{"formula": "SrBAsO5", "sg": "P31", "case": "neutral O vacancy", "xc": "r2SCAN", "ΔM_tot per vacancy [Bohr magnetons]": 0.00}